First-principles data

We ran r²SCAN+rVV10 with HSE06 band edges on Na₃OCl(100) on SrTiO₃(100) and found that its valence offset (film less substrate) is -0.486 eV and its conduction offset (film less substrate) is -0.160 eV.
When Sb₂S₃(100) on Bi₂Te₃(0001) is calculated with r²SCAN+rVV10 with HSE06 band edges, the valence offset (film less substrate) is -0.325 eV and the conduction offset (film less substrate) is 1.20 eV.
When HfSiO₄(110) on KLaTe₂(01-12) is calculated with r²SCAN+rVV10 with HSE06 band edges, the valence offset (film less substrate) is -3.69 eV and the conduction offset (film less substrate) is 1.64 eV.
When Mg₂SiO₄(100) on hexagonal CdS(10-10) is calculated with r²SCAN+rVV10 with HSE06 band edges, the valence offset (film less substrate) is -1.34 eV and the conduction offset (film less substrate) is 3.25 eV.
When SrTiO₃(110) on CuGaS₂(101) is calculated with r²SCAN+rVV10 with HSE06 band edges, the valence offset (film less substrate) is -1.96 eV and the conduction offset (film less substrate) is -0.808 eV.
When Ba₂OTe(001) on GaAs(100) is calculated with r²SCAN+rVV10 with HSE06 band edges, the valence offset (film less substrate) is -0.892 eV and the conduction offset (film less substrate) is 0.217 eV.
When BaSe(100) on Ca₂Si(100) is calculated with r²SCAN+rVV10 with HSE06 band edges, the valence offset (film less substrate) is -2.31 eV and the conduction offset (film less substrate) is -0.321 eV.
We ran r²SCAN+rVV10 with HSE06 band edges on I-42d CuGaS2(110) on Pm-3m BaSnO3(110) and found that its valence offset (film less substrate) is 2.34 eV and its conduction offset (film less substrate) is 1.94 eV.
When Pnma NdScO3(101) on F-43m GaAs(100), fit 2 is calculated with r²SCAN+rVV10 with HSE06 band edges (remark: 4f levels left out), the valence offset (film less substrate) is -3.16 eV and the conduction offset (film less substrate) is 1.65 eV.
When ScAl₃N₄(010) [wurtzite (11-20)] on ZnSe(110) is calculated with r²SCAN+rVV10 with HSE06 band edges, the valence offset (film less substrate) is -0.794 eV and the conduction offset (film less substrate) is 1.90 eV.
When Fm-3m Mg2Si(111) on P63mc BeO(10-10) is calculated with r²SCAN+rVV10 with HSE06 band edges, the valence offset (film less substrate) is 5.34 eV and the conduction offset (film less substrate) is -3.72 eV.
We ran r²SCAN+rVV10 with HSE06 band edges on GaP(110) on BiTaO₄(010) and found that its valence offset (film less substrate) is 2.04 eV and its conduction offset (film less substrate) is 0.0367 eV.
We ran r²SCAN+rVV10 with HSE06 band edges on MoO₃(100) on MgO₂H₂(0001) and found that its valence offset (film less substrate) is -1.38 eV and its conduction offset (film less substrate) is -4.72 eV.
When F-43m DyNiSb(100) on P4/nmm BiOBr(001) is calculated with r²SCAN+rVV10 with HSE06 band edges (remark: 4f levels left out), the valence offset (film less substrate) is 3.13 eV and the conduction offset (film less substrate) is 0.770 eV.
We ran r²SCAN+rVV10 with HSE06 band edges on YPtSb(110) on Ge(110) and found that its valence offset (film less substrate) is 0.153 eV and its conduction offset (film less substrate) is 0.125 eV.
When tetragonal GeO₂(100) on AuBr(001) is calculated with r²SCAN+rVV10 with HSE06 band edges, the valence offset (film less substrate) is -3.16 eV and the conduction offset (film less substrate) is -1.92 eV.
When ZnSe(110) on hexagonal BN(0001) is calculated with r²SCAN+rVV10 with HSE06 band edges, the valence offset (film less substrate) is 0.629 eV and the conduction offset (film less substrate) is -2.55 eV.
When InSb(100) on CaS(100) is calculated with r²SCAN+rVV10 with HSE06 band edges, the valence offset (film less substrate) is 2.09 eV and the conduction offset (film less substrate) is -1.22 eV.
We ran r²SCAN+rVV10 with HSE06 band edges on trigonal La₂O₃(0001) on ZrSiO₄(100) and found that its valence offset (film less substrate) is 1.10 eV and its conduction offset (film less substrate) is -0.115 eV.
We ran r²SCAN+rVV10 with HSE06 band edges on Rb₂TeCl₆(100) on MgTe₂(100) and found that its valence offset (film less substrate) is -1.76 eV and its conduction offset (film less substrate) is -0.431 eV.
We ran r²SCAN+rVV10 with HSE06 band edges on Fm-3m AgBr(110) on F-43m BAs(110) and found that its valence offset (film less substrate) is -1.29 eV and its conduction offset (film less substrate) is -1.10 eV.
We ran r²SCAN+rVV10 with HSE06 band edges on Mg₂NF(001) on Cu₂O(110) and found that its valence offset (film less substrate) is -0.739 eV and its conduction offset (film less substrate) is 0.982 eV.
When P2/c ScTaO4(110) on P-4m2 InGaAs2(100) [zincblende (110)] is calculated with r²SCAN+rVV10 with HSE06 band edges, the valence offset (film less substrate) is -3.43 eV and the conduction offset (film less substrate) is 1.80 eV.
When P-3m1 BaMg2P2(0001) on P-3m1 Pr2O3(0001) is calculated with r²SCAN+rVV10 with HSE06 band edges (remark: 4f levels left out), the valence offset (film less substrate) is 2.28 eV and the conduction offset (film less substrate) is -1.16 eV.